HISS predicts that Lu substituting for Hf in o-hafnium oxide (Pca21) (N↑ − N↓ equivalent to 2 μB at q = +1 and 1 μB at q = 0) (remark: the same atoms are lower as another defect; the carrier changes its orbital on the way; such barriers missed their lab check, and real ones can be far lower) has a Marcus activation energy for hole capture by the defect in charge state 0 of 0.03 eV.